Computed values

formula, space group, system, method, remark, result, expt.
rhombohedral Fe2La5B6, R-3m, -, r2SCAN+rVV10, -, shear modulus 58 GPa; Young's modulus 133 GPa, -
RbPd4Sb12, Im-3, (110) surface, r2SCAN, -, surface energy 0.5 J/m2, -
Tl4Te3Se, I4/mcm, -, r2SCAN+rVV10, -, density 8.54 g/cm³; energy above competing phases 23 meV/atom; cohesive energy 2.73 eV/atom; states at Fermi level 0.41 per eV per atom, -
orthorhombic CuY2S, Cmcm, -, anisotropic Eliashberg theory in r2SCAN, -, "superconducting temperature by anisotropic Eliashberg theory in r2SCAN, with any correction for spin-orbit coupling 0.1 K", -
tetragonal CoBa3O5, I4/mcm, -, HSE06, -, calculated least direct gap 1.91 eV; calculated band gap with spin-orbit coupling 1.88 eV, -
orthorhombic AgCaAs (101) surface, Pnma, -, r2SCAN, -, surface energy 0.8 J/m2, -
rhombohedral ErCsTe2, R-3m, -, HSE06, 4f levels left out, calculated band gap 1.9 eV, -
NaCl-type tin telluride, -, -, HSE06, -, calculated least direct gap 0.20 eV, "band gap 0.18 eV (NaCl type, at L)"